Simulation summary

At the r2SCAN+rVV10 level, tungsten(IV) sulfide (WS2) (No. 194) (2H phase, sheared along [-12-10] on (10-10), remaining stresses zero) (remark: past the first instability in r2SCAN+rVV10) shows a distance between the W-S neighbours that the load stretches most (at 14% shear strain) of 2.463 Å, a distance between the W-S neighbours that the load stretches most (at 17.5% shear strain) of 2.476 Å, a distance between the W-S neighbours that the load stretches most (at 21% shear strain) of 2.487 Å, a distance between the W-S neighbours that the load stretches most (at 24.5% shear strain) of 2.496 Å and a distance between the W-S neighbours that the load stretches most (at 28% shear strain) of 2.503 Å.